First-principles data

formula & space group & method & remark & heat of formation [eV/atom] \\
\hline
Fr$_{2}$PdF$_{6}$ & Fm$\bar{3}$m & HSE06 & - & -2.18 \\
SrSnS$_{3}$ & Cmcm & r²SCAN+SOC & - & -1.26 \\
BaRh$_{3}$Cu$_{2}$ & P6/mmm & MACE-MPA-0 (machine-learned potential) & - & -0.03 \\
NbSiC$_{2}$ & Pmc2$_{1}$ & RPA@r²SCAN & - & 0.09 \\
SnGe$_{2}$C & P3m1 & r²SCAN+rVV10 & - & 1.12 \\
ScBiGa$_{2}$O$_{6}$ & P$\bar{3}$ & LDA & doubtful: it includes the strain energy of another functional's geometry & -2.39 \\
Pb$_{5}$Se$_{2}$I$_{6}$ & C2/m & r²SCAN+rVV10 & - & -0.88 \\
CaRu2BPb2 & P4/mmm & LAK & - & -0.03 \\
Li$_{4}$CaBi$_{2}$ & R$\bar{3}$m & PBEsol & - & -0.67 \\
Mg$_{3}$SnSe$_{2}$Te$_{2}$ & R3m & PET-MAD-S 1.6 (machine-learned potential) & - & -0.96 \\
LaYZn2Ga2 & P-3m1 & LDA & doubtful: it includes the strain energy of another functional's geometry & -0.57 \\
Cs2RhCl2Br4 & I4/mmm & BLYP & doubtful: it includes the strain energy of another functional's geometry & -1.31 \\
LiHg$_{2}$AlSe$_{4}$ & I$\bar{4}$2m & r2SCAN & - & -0.75 \\
Pb$_{3}$WO$_{6}$ & Fm$\bar{3}$m & r2SCAN & - & -1.52 \\
CrC2 & P6/mmm & OFR2 & not the ground state & 0.89 \\
C$_{5}$H$_{3}$I$_{2}$N & Fmm2 & rVV10 & - & -0.02 \\
Mg$_{4}$Ta$_{2}$Pd$_{3}$Pt$_{3}$ & P4/mmm & HSE06 & - & -0.78 \\
Cu4CdSnS6 & P2/m & optB86b-vdW & doubtful: it includes the strain energy of another functional's geometry & -0.32 \\
Li$_{2}$MgBr$_{4}$ & Cmmm & HSE06 & - & -1.71 \\
ScAgSn$_{2}$Se$_{4}$ & P1 & PET-OMat-S (machine-learned potential) & - & -0.72 \\
ZrTaSTe$_{3}$ & P3m1 & MS-PBEl & doubtful: it includes the strain energy of another functional's geometry & -0.68 \\
UCoAs$_{2}$ & P4/nmm & HSE06 & doubtful: it includes the strain energy of another functional's geometry & -0.80 \\
double perovskite Cs$_{2}$CuBiCl$_{6}$ & - & r2SCAN & - & -1.54 \\
URuGa$_{5}$ & P4/mmm & HSE06 & not the ground state; doubtful & -0.54 \\